- amorphous germanium-silicon-sulfur (50 at.% Ge, 11 at.% Si and 39 at.% S): r2SCAN+rVV10 (remark: a learned potential made the glass) density 3.57 g/cm³
- amorphous Sn39In24Ga21Zn16 oxide: r2SCAN+rVV10 (remark: a learned potential made the glass) density 6.28 g/cm³